Simulation summary

ordered Sb₂Se₀.₅Te₂.₅(1 0 0) surface in Imm2, 4.3 Å thin film by PBEsol (remark: doubtful) -> density of states within about 0.2 eV of the Fermi energy 0.360 states/eV per atom
Hf₆HgBiPb in P6̄ by HSE06 -> density of states within about 0.4 eV of the Fermi energy 0.465 states/eV per atom
Ba₃NF₃ in P2₁/m, Se_{N}, 1 in every 4 substituted by HSE06 -> length of lattice vector a 7.713 Å, cell parameter along the b axis 4.178 Å, lattice parameter c 10.68 Å, mean distance between the dopant and its 6 nearest neighbours 3.113 Å, change in average atomic volume 5.002 %
Sc6ZnSb2 in P-62m by SG4 -> formation energy from the elements -0.6 eV atom⁻¹
TaMo4S10 in Cm, neutral S vacancy (site 6 of 10), 30-atom cell, from the pure elements by HSE06+D3(BJ) (remark: doubtful: it includes the strain energy of another functional's geometry) -> defect formation energy 3.8 eV
Sc₂CoAl₄Ge₂(1 0 0) surface in I4/mmm, 6.0 Å thin film by HISS -> calculated band gap 0.0 eV
MgCd₅Te₆ in P4̄m2, As_{Te} (site 1 of 3), 1 in every 12 substituted by MACE-MPA-0 (machine-learned potential) -> ΔE_sub 1.0 eV
CrV₂WN₄ in P6̄m2, O_{N} (next to 3 V and 3 W), 1 in every 16 substituted by r2SCAN -> density of states within about 0.4 eV of the Fermi energy 0.558 states/eV per atom